DFT results

Within HSE06 hybrid DFT, the (112̄0) face of ordered Sr₀.₅Ca₀.₅CuAs [P3̄m1] (8.3 Å thick layer) is found to have an E_vac − E_CBM of 2.8 eV. A nanosheet of As₂Ge₂Sr [R3̄m] (N = 2 layers) was studied in HSEsol, where its E_vac − E_CBM equals 3.7 eV. The (112̄0) face of CaCu₂MgP₂ [P3̄m1] (7.9 Å thick layer) was studied in DFT-LDA, where its E_vac − E_CBM equals 3.6 eV. Within GGA-PBEsol, the (112̄0) face of ordered Cd₀.₅Zn₀.₅S₀.₇₅Te₀.₂₅ [R3m] (6.1 Å thick layer) is found to have an E_vac − E_CBM of 3.9 eV. The (112̄0) face of AgCdNaSe₂ [P3m1] (8.7 Å thick layer) was studied in r2SCAN meta-GGA, where its E_vac − E_CBM equals 3.6 eV. The (100) face of silver copper sulfide [Pnma] (7.9 Å thick layer) was studied in BLYP+D3, where its E_vac − E_CBM equals 2.8 eV. The (100) face of CuGdO₃ [Pnma] (6.2 Å thick layer) was studied in HSE06 hybrid DFT, where its E_vac − E_CBM equals 5.1 eV. A sheet of TeP2O6F2 [P-3] (2 layers) was studied in r2SCAN+rVV10, where its E_vac − E_CBM equals 3.1 eV. Within HISS+SOC, the (101) face of PtTe [P4₂/mmc] (3.4 Å thick layer) (remark: doubtful) is found to have an E_vac − E_CBM of 5.6 eV. Within r2SCAN meta-GGA, the (100) face of At₂Cl₂Cs₂Sn [I4/mmm] (5.6 Å thick layer) is found to have an E_vac − E_CBM of 2.3 eV. Within HSE06 hybrid DFT, the (110) surface of Cd2OS [I-42d] (5.8 Å film) is found to have an E_vac − E_CBM of 4.0 eV. The (100) face of AgCuHgS₄Si [I4̄] (5.5 Å thick layer) was studied in DFT-LDA, where its E_vac − E_CBM equals 4.8 eV. A nanosheet of cadmium iodide was studied in HSE06 hybrid DFT, where its E_vac − E_CBM equals 3.6 eV. Within DFT-LDA, the (010) face of AuCsPRb [Ama2] (19.0 Å thick layer) is found to have an E_vac − E_CBM of 0.8 eV. Within rev-vdW-DF2, the (010) surface of PbO2 [Pnnm] (12.5 Å film) is found to have an E_vac − E_CBM of 7.6 eV. A thin (001)-oriented layer of Lu₂O₅Zr (roughly 11 angstroms thick, using the ordered phase's crystallographic axes, outermost lutetium atoms replaced by lanthanum) was studied in HSE12s+SOC, where its E_vac − E_CBM equals 0.7 eV. The (112̄0) face of At₃CsK₂ [P3̄m1] (10.4 Å thick layer) was studied in MS-PBEl, where its E_vac − E_CBM equals 1.7 eV. The (101) surface of La2PdO2 [I4/mmm] (11.3 Å film) was studied in r2SCAN meta-GGA, where its E_vac − E_CBM equals 1.9 eV. A (110) film of InMnI3 (about 8 Å thick (on the ordered crystal's own axes), with Cl for the outermost I) was studied in DFT-LDA, where its E_vac − E_CBM equals 4.3 eV. The (100) face of BiO₅RbSr₂ [Immm] (8.5 Å thick layer) was studied in HSE06 hybrid DFT, where its E_vac − E_CBM equals 2.4 eV. Within r2SCAN meta-GGA, the (100) face of MoO₃Y [Pnma] (11.8 Å thick layer) (remark: not the ground state) is found to have an E_vac − E_CBM of 3.0 eV. Within HSE06 hybrid DFT, the (100) face of Br₃ClCs₂Hg [Immm] (13.6 Å thick layer) is found to have an E_vac − E_CBM of 3.8 eV. Within GGA-PBEsol, the (100) face of Cd₄PbTe₅ [Imm2] (6.9 Å thick layer) is found to have an E_vac − E_CBM of 3.8 eV. The (010) face of CdTe₃Zn₂ [Imm2] (13.2 Å thick layer) was studied in GGA-PBEsol, where its E_vac − E_CBM equals 3.8 eV.